[DFT-LDA] cubic ZnSe: calculated largest E_g near the Fermi energy = 1.266 eV, calculated occupied-unoccupied gap = 1.266 eV [experimental value: band gap 2.67 eV (300 K, direct)]